{"compound": "3R β-CuCNS", "space_group": "R3m, rhombohedral", "system": "Cd replacing Cu, with 25% cadmium", "method": "HSE06", "remark": "doubtful", "M_tot per cell [Bohr magnetons]": 0.500, "maximum site-projected spin moment [Bohr magnetons]": 0.146}
{"compound": "TlLiKSb (112̄0)", "space_group": "R3m, rhombohedral", "system": "7.1-Å-thick slab", "method": "r2SCAN", "IP [eV]": 3.58}
{"compound": "NiCa₆As₂", "space_group": "P6̄2m, hexagonal", "method": "r2SCAN", "density of states within about 0.4 eV of the Fermi energy [states/eV per atom]": 0.497}
{"compound": "ordered CdS₀.₈₇₅Se₀.₁₂₅", "space_group": "R3m, rhombohedral", "system": "neutral native S interstitial, pure-element reservoirs, 48-atom supercell", "method": "MS0", "remark": "doubtful: it includes the strain energy of another functional's geometry", "E_f [eV]": 1.87}
{"compound": "Pt₂Y₇Se₂ (010)", "space_group": "Imm2, orthorhombic", "system": "7.5-Å-thick slab", "method": "PBEsol", "electron work function [eV]": 3.61}
{"compound": "TaZr₃Si₂ (110)", "space_group": "Fmm2, orthorhombic", "system": "9.0-Å-thick slab", "method": "PBEsol", "electron work function [eV]": 3.65}
{"compound": "tetragonal zircon BiVO4", "space_group": "I41/amd", "system": "Ir substituting for Bi, 1 in 6", "method": "HSE06", "theoretical max. energy gap near EF [eV]": 2.912, "theoretical HOMO-LUMO energy gap ΔEHL [eV]": 2.912}
{"compound": "BaSiSe₃ (001)", "space_group": "C2/m, monoclinic", "system": "10.7-Å-thick slab", "method": "PET-OMAD-S (machine-learned potential)", "surface energy [J/m^2]": 0.11}
{"compound": "BiSn₃Te₄", "space_group": "R3̄m, rhombohedral", "system": "neutral native Sn interstitial, 32 atoms/cell", "method": "r2SCAN", "density of states within about 0.4 eV of the Fermi energy [states/eV per atom]": 0.351}
{"compound": "GaSeF", "space_group": "Pnnm", "method": "r2SCAN+D3(BJ)", "me* [m_0]": 0.27}
{"compound": "Sn₃HfS₃Se₅", "space_group": "P3m1, trigonal", "system": "neutral vacancy on the Se sublattice (site 3 of 5), pure-element reservoirs, 36-atom supercell", "method": "HSE06+D3(BJ)", "remark": "doubtful: it includes the strain energy of another functional's geometry", "E_f [eV]": 1.65}
{"compound": "TiCs₂P₂", "space_group": "Ibam, orthorhombic", "method": "DD-RSH-CAM", "theoretical max. energy gap near EF [eV]": 1.337, "theoretical HOMO-LUMO energy gap ΔEHL [eV]": 1.337}
{"compound": "RbKS", "space_group": "Pnma", "method": "HSE06", "theoretical lowest direct band-gap energy E_dir [eV]": 3.235}
{"compound": "zinc metagermanate ilmenite", "system": "Mn replacing Zn, on 1 of 8 sublattice sites", "method": "HSE06", "a [Å]": 4.970, "c-axis lattice parameter [Å]": 13.97, "average bond length at the dopant site (3 nearest neighbors) [Å]": 2.066, "per-atom volume change ΔV/V0 [%]": 0.762}
{"compound": "Mg2IrAl3", "space_group": "R-3m", "system": "Mn substituting for Ir, 1 in 8", "method": "HSE06", "substitutional energy [eV]": 2.08}
{"compound": "AuSnSb", "space_group": "R3", "method": "PBEsol", "formation energy per atom [eV per atom]": -0.07}
{"compound": "V2Al3", "space_group": "P4/m", "method": "SevenNet-l3i5 (machine-learned potential)", "remark": "without LO-TO splitting", "highest-frequency Γ mode without LO–TO splitting [1/cm]": 346}
{"compound": "LuYCsBr₇", "space_group": "Amm2, orthorhombic", "method": "DD-r2SCANH", "theoretical band-gap energy [eV]": 5.35}
{"compound": "SnFe₂ScO₆", "space_group": "R3, rhombohedral", "system": "In replacing Sn, on 1 of 4 sublattice sites", "method": "HSE03", "remark": "doubtful: the cells may be in different spin or electronic states, so their differences needn't come from the stated change", "M_tot per cell [Bohr magnetons]": 3}
{"compound": "La₄Ca₃ (101)", "space_group": "I4/mmm, tetragonal", "system": "11.1-Å-thick slab", "method": "BLYP", "density of states within about 0.2 eV of the Fermi energy [states/eV per atom]": 1.570}
{"compound": "Ge₇Si₅", "space_group": "Pm, monoclinic", "system": "neutral Ge antisite on the Si site (site 1 of 5), 24-atom cell, Ge-rich growth conditions", "method": "MS0", "remark": "doubtful: it includes the strain energy of another functional's geometry", "E_f [eV]": 0.00}
{"compound": "Al₃Pt₂Rh (110)", "space_group": "P4/mmm, tetragonal", "system": "8.2-Å-thick slab", "method": "PBEsol", "density of states within about 0.2 eV of the Fermi energy [states/eV per atom]": 0.366}
{"compound": "PbFCl-type PbFI", "system": "sheet, 1L", "method": "r2SCAN+rVV10", "energy of cleavage [J/m^2]": 0.25}
{"compound": "FeCoSi", "space_group": "Pnma", "method": "LDA", "magnetic moment [μB per atom]": 0.23}